{"compound": "tetragonal C4H12I2CuN20", "space_group": "P4nc", "method": "SevenNet-l3i5+D3(BJ) (machine-learned potential)", "remark": "doubtful: it relaxed to a cell whose proportions differ from the given one's by over 8%; without LO-TO splitting", "highest phonon wavenumber at q = 0 (without LO–TO splitting) [1/cm]": 3430}